| Compound | Space group | System | Functional | Site-averaged persistent magnetic moment μ_Cr in DMFT [Bohr magnetons] |
|---|---|---|---|---|
| Al3 Cr1 O6 | R3, #146 | double counting: following, kelvin: 600 | PBEsol+DMFT at 600 K | 2.9 |
| Al1 Cr1 Na2 O4 | P2/m, #10 | double counting: following, kelvin: 600 | PBEsol+DMFT at 600 K | 2.9 |
| BeCrCl4 | I4/mcm | double counting: following, kelvin: 600 | PBEsol+DMFT at 600 K | 4.0 |